| Compound | Space group | System | Method | Total net spin on indium atoms [electrons] | Total net spin on molybdenum atoms [electrons] | Total net spin on oxygen atoms [electrons] | Total net spin on silicon atoms [electrons] |
|---|---|---|---|---|---|---|---|
| bixbyite In2O3 | Ia-3 | Mo on In's site next to Si on In's site, charge +2, spin 1, on the In site with 6 O at a mean 2.19 Å and the In site with 6 O at a mean 2.19 Å, about C1 symmetry | HSE06 | 0.06 | 1.61 | 0.33 | 0.00 |